CsPbBr2Cl (space group Pnma) was studied in DFT (PBEsol), where its average volume per atom equals 37.3 Å³/atom.